## MnNi6Co (Amm2)
LDA results
density of electronic states g(E) within roughly 0.4 eV on either side of the Fermi level: 1.490 states/eV per atom
spin polarization near the Fermi level: -25.88 %
largest local spin magnetic moment μ_spin: 2.770 μ_B

## HfTaZr₂Nb₂N₆ (P3m1), 1/1 superlattice
PBE results
density of electronic states g(E) within roughly 0.4 eV on either side of the Fermi level: 0.388 states/eV per atom

## Fe₂Sb₂PS (Pm)
TPSS results
density of electronic states g(E) within roughly 0.4 eV on either side of the Fermi level: 0.331 states/eV per atom
spin polarization near the Fermi level: 0.21 %
largest local spin magnetic moment μ_spin: 0.650 μ_B

## germanium monoselenide (GeSe), atomically thin sheet, bilayer, parallel stacking, Ge over Se
rev-vdW-DF2 results
interlayer binding energy of the bilayer: 0.153 J/m²

## BaSrCuO₂Br (R3̄m), 2/2 superlattice
LDA results
density ρ: 4.878 g cm⁻³
mean distance to the closest neighbouring atom: 2.249 Å
cell parameter a: 4.088 Å
c-axis length: 56.50 Å
Ba–neighbour distance averaged over the 3 closest atoms: 2.488 Å
Sr–neighbour distance averaged over the 3 closest atoms: 2.424 Å

## Fe₂SbTe (P6̄m2)
LDA results
density of electronic states g(E) within roughly 0.4 eV on either side of the Fermi level: 0.945 states/eV per atom
spin polarization near the Fermi level: -25.79 %
largest local spin magnetic moment μ_spin: 1.213 μ_B

## ZrTiCl₈ (P2), 1/1 superlattice
LDA results
calculated Eg: 2.32 eV

## FeCoPt4Ni2 (Pmmm), 2 + 2 superlattice
PBEsol results
Co–neighbour distance averaged over the 12 closest atoms: 2.635 Å

## IrNiPtCu₃ (P3m1), 2/2 superlattice
PBE results
remark: doubtful
magnetic moment per atom: 0.16 μB/atom

## MoGeSi (I4mm)
r²SCAN results
density of electronic states g(E) within roughly 0.4 eV on either side of the Fermi level: 0.136 states/eV per atom

## TiMoSe₄ (P6̄m2)
LDA results
remark: doubtful: it includes the strain energy of another functional's geometry
ΔHf: -0.85 eV atom⁻¹

## Cd₂ZnHgSe₂Te₂ (Pc), 2/2 superlattice
Stillinger-Weber (force field) results
VRH shear modulus G: 23.63 GPa
Hill-averaged Young's modulus: 61.56 GPa
VRH Poisson's ratio: 0.303
polycrystalline longitudinal elastic wave velocity vl: 3.612 km s⁻¹
S-wave velocity of the polycrystalline material: 1.921 km s⁻¹
elastic-constant Debye temperature TD: 207.3 K